First-principles data

formula; case; method; remark; result
methylated amorphous SiO2 with 2.8 Si-CH3/nm² and 1.4 OH/nm² (model of SiOCH); "reaction O-H* + Ru(cymene)(chd) → O-Ru(cymene)(chd·H)* (Ru(cymene)(chd) = (1,3-cyclohexadiene)(p-cymene)ruthenium) at a full inhibitor layer of bis(dimethylamino)dimethylsilane (bound by SiMe2(NMe2)2 + H* → SiC4H12N* + C2H7N; 0.7 per nm²), A = 1.45 nm² per cell"; rev-vdW-DF2//r²SCAN+rVV10; "not checked against measurements; one patch of a glass that a learned potential made; the slab may have a lower form"; reaction energy (from the separated reactants to the adsorbed products) -0.30 eV
surface step PO(ads) → O(ads) + P(ads) on C54-phase TiSi2(111) with Si termination; -; rev-vdW-DF2; not checked against measurements; reaction energy (each species adsorbed separately) -0.96 eV
amorphous TiO2 with 4.1×10¹⁴ OH/cm²; "reaction O-H* + HfCl4 → O-HfCl3* + HCl at a full inhibitor layer of 3-hexyne (bound by hexyne + H* → C6H11*; 2.7 per nm²), less one molecule per cell,, A = 1.46 nm² per cell"; HSE06-D3(BJ)//r²SCAN+rVV10; "not checked against measurements; one patch of a glass that a learned potential made; the separated products may be too high"; reaction energy (from the separated reactants to the separated products) -0.90 eV
surface reaction cyclo[CH2CH2CH2CHCHCH](ads) → chd(ads) + H(ads) on Mo(111); chd: 1,3-cyclohexadiene; r²SCAN+rVV10//rev-vdW-DF2; not checked against measurements; reaction energy (each species adsorbed separately) -0.48 eV
the reaction SiH2F* → SiH2* + F* on Si-terminated IrSi(011) (axes b < a < c); -; rev-vdW-DF2; not checked against measurements; reaction energy (each species adsorbed separately) -0.31 eV
the reaction Ti(CH3NCH2)(N(CH3)2)3* → Ti(N(CH3)2)3* + CH3NCH2* on Al-terminated Al3Ti(110); -; optB88-vdW//rev-vdW-DF2; this method puts whole depositions too far uphill; reaction energy (each species adsorbed separately) -0.60 eV
clean (111) facet of Cu; "reaction Ru(tmm)(CO)3 → Ru(tmm)(CO)2* + CO* (Ru(tmm)(CO)3 = tricarbonyl(trimethylenemethane)ruthenium) at a full inhibitor layer of diethyl sulfide (bound by Et2S → C4H9S* + ½ H2; 2.7 per nm²), A = 1.48 nm² per cell"; r²SCAN+rVV10; "not checked against measurements; the inhibitors move aside, over an unknown barrier"; reaction energy (from the separated reactants to the adsorbed products) 0.17 eV
the reaction CHCCHCHCC* → CCHCHCC* + CH* on Ru(10-11); -; optB88-vdW//rev-vdW-DF2; not checked against measurements; reaction energy (each species adsorbed separately) -0.51 eV